crystal, symmetry, method, highest zone-centre vibration of the computed cell [cm⁻¹], energy of mixing from ZnCdAs4 and ZnHgAs4 in the F222 structure [meV/atom]
Zn2CdHgAs8, C222, PBEsol, 255.7, 0.343